First-principles data

When the CaS (100) [Fm-3m]/K2HgO2 (001) [I4/mmm] interface, coincidence cell 2 is calculated with r2SCAN+rVV10 with HSE06 band edges, the valence band offset (CaS relative to K2HgO2) is 0.0225 eV and the conduction band offset (CaS relative to K2HgO2) is 0.131 eV.

When P-3m1 La2O2S(0001) on F-43m AlAs(111)B, fit 2 is calculated with r2SCAN+rVV10 with HSE06 band edges, the valence band offset (La2O2S relative to AlAs) is -1.20 eV and the conduction band offset (La2O2S relative to AlAs) is 0.905 eV.

We ran r2SCAN+rVV10 with HSE06 band edges on P4/nmm LaOBr(001) on P-3m1 BaMg2Sb2(0001) and found that its valence band offset (LaOBr relative to BaMg2Sb2) is -3.99 eV and its conduction band offset (LaOBr relative to BaMg2Sb2) is -0.133 eV.

We ran r2SCAN+rVV10 with HSE06 band edges on the CdSiAs2 (110) [I-42d]/Nd2S3 (100) [Pnma] interface (remark: 4f levels left out) and found that its valence band offset (CdSiAs2 relative to Nd2S3) is 1.29 eV and its conduction band offset (CdSiAs2 relative to Nd2S3) is 1.31 eV.

We ran r2SCAN+rVV10 with HSE06 band edges on the BaF2 (110) [Fm-3m]/GeO2 (110) [P42/mnm] interface and found that its valence band offset (BaF2 relative to GeO2) is -1.35 eV and its conduction band offset (BaF2 relative to GeO2) is 3.74 eV.

When the MoSe2 (0001) [P63/mmc]/BaMg2Sb2 (0001) [P-3m1] interface is calculated with r2SCAN+rVV10 with HSE06 band edges, the valence band offset (MoSe2 relative to BaMg2Sb2) is -0.945 eV and the conduction band offset (MoSe2 relative to BaMg2Sb2) is -0.710 eV.

When the FeP2 (101) [Pnnm]/SrTiO3 (110) [Pm-3m] interface, coincidence cell 2 is calculated with r2SCAN+rVV10 with HSE06 band edges, the valence band offset (FeP2 relative to SrTiO3) is 2.45 eV and the conduction band offset (FeP2 relative to SrTiO3) is 0.727 eV.

We ran r2SCAN+rVV10 with HSE06 band edges on the Mg2Si (110) [Fm-3m]/Ca3SiO (001) [Pnma] interface and found that its valence band offset (Mg2Si relative to Ca3SiO) is -1.01 eV and its conduction band offset (Mg2Si relative to Ca3SiO) is -1.03 eV.

When P-31m CaSb2O6(10-12) on I-4 Cu2ZnSnS4(100) is calculated with r2SCAN+rVV10 with HSE06 band edges, the valence band offset (CaSb2O6 relative to Cu2ZnSnS4) is -2.98 eV and the conduction band offset (CaSb2O6 relative to Cu2ZnSnS4) is 0.490 eV.

When F-43m VFeSb(110) on P21/c TaON(111) is calculated with r2SCAN+rVV10 with HSE06 band edges, the valence band offset (VFeSb relative to TaON) is 1.71 eV and the conduction band offset (VFeSb relative to TaON) is 0.0807 eV.

When the SiC (110) [F-43m]/Si (110) [Fd-3m] interface is calculated with r2SCAN+rVV10 with HSE06 band edges, the valence band offset (SiC relative to Si) is -1.44 eV and the conduction band offset (SiC relative to Si) is -0.329 eV. As measured, the interface of Si with SiC has a valence band offset of 1.75 eV (Si's edge is the higher, not a direct junction; aligned via common SiO2 conduction band edge; (100)Si; same for all SiC polytypes and faces, internal photoemission).

When the CdS (110) [F-43m]/BAs (110) [F-43m] interface is calculated with r2SCAN+rVV10 with HSE06 band edges, the valence band offset (CdS relative to BAs) is -1.74 eV and the conduction band offset (CdS relative to BAs) is -1.38 eV.

When the InP (110) [F-43m]/K2Te (111) [Fm-3m] interface, coincidence cell 2 is calculated with r2SCAN+rVV10 with HSE06 band edges, the valence band offset (InP relative to K2Te) is 0.0491 eV and the conduction band offset (InP relative to K2Te) is -1.35 eV.

We ran r2SCAN+rVV10 with HSE06 band edges on the MgSe (100) [Fm-3m]/GaAs (100) [F-43m] interface, coincidence cell 2 and found that its valence band offset (MgSe relative to GaAs) is -1.32 eV and its conduction band offset (MgSe relative to GaAs) is -0.0875 eV.

We ran r2SCAN+rVV10 with HSE06 band edges on the ScAlO3 (100) [Pnma]/InP (110) [F-43m] interface and found that its valence band offset (ScAlO3 relative to InP) is -3.25 eV and its conduction band offset (ScAlO3 relative to InP) is 1.90 eV.

We ran r2SCAN+rVV10 with HSE06 band edges on the CuPN2 (100) [I-42d]/Sb2Te3 (0001) [R-3m] interface and found that its valence band offset (CuPN2 relative to Sb2Te3) is -1.07 eV and its conduction band offset (CuPN2 relative to Sb2Te3) is 2.00 eV.

When I4mm BaSrTi2O6(100) [perovskite (110)] on R-3m CdCN2(11-20) is calculated with r2SCAN+rVV10 with HSE06 band edges, the valence band offset (BaSrTi2O6 relative to CdCN2) is -1.13 eV and the conduction band offset (BaSrTi2O6 relative to CdCN2) is -1.42 eV.

When Fm-3m NaCl(100) on P42/nmc ZrO2(100), fit 2 is calculated with r2SCAN+rVV10 with HSE06 band edges, the valence band offset (NaCl relative to ZrO2) is -0.635 eV and the conduction band offset (NaCl relative to ZrO2) is 0.358 eV.

When R-3m GaGeTe(0001) on P63mc CdS(10-10) is calculated with r2SCAN+rVV10 with HSE06 band edges, the valence band offset (GaGeTe relative to CdS) is 1.28 eV and the conduction band offset (GaGeTe relative to CdS) is -0.112 eV.

When F-43m AlAs(110) on P-3m1 CaI2(0001) is calculated with r2SCAN+rVV10 with HSE06 band edges, the valence band offset (AlAs relative to CaI2) is 1.35 eV and the conduction band offset (AlAs relative to CaI2) is -0.953 eV.

When the RbTmS2 (10-11) [R-3m]/Si (100) [Fd-3m] interface is calculated with r2SCAN+rVV10 with HSE06 band edges (remark: 4f levels left out), the valence band offset (RbTmS2 relative to Si) is -1.73 eV and the conduction band offset (RbTmS2 relative to Si) is 0.336 eV.

When the SnS2 (0001) [P-3m1]/CaGe2O5 (100) [P-1] interface is calculated with r2SCAN+rVV10 with HSE06 band edges, the valence band offset (SnS2 relative to CaGe2O5) is 1.16 eV and the conduction band offset (SnS2 relative to CaGe2O5) is -1.22 eV.

We ran r2SCAN+rVV10 with HSE06 band edges on the La2O2Te (101) [I4/mmm]/Cs2S3 (110) [Cmc21] interface and found that its valence band offset (La2O2Te relative to Cs2S3) is 0.802 eV and its conduction band offset (La2O2Te relative to Cs2S3) is 1.00 eV.

When the Te2O5 (100) [P21]/SnO2 (100) [P42/mnm] interface, coincidence cell 2 is calculated with r2SCAN+rVV10 with HSE06 band edges, the valence band offset (Te2O5 relative to SnO2) is 0.195 eV and the conduction band offset (Te2O5 relative to SnO2) is 0.677 eV.